DFT results

first transition state in the aqueous cleavage of the Ga-N bond of Ga(OH)2(H2O)-NHGa(OH)2(H2O) (a cluster model of GaN) by oxalic acid, 3 further explicit waters, etchant at 1 mol/L, a path on which the metal first binds the new group; at this point: Ga-O forms and H transfer by B3LYP-D4/C-PCM -> length of the Ga–N bond to the leaving group 2.004 Å, modulus of the imaginary frequency ωi 98 cm-1, incipient Ga–O bond length 2.265 Å, angle of the bond being formed to the leaving-group bond 80 deg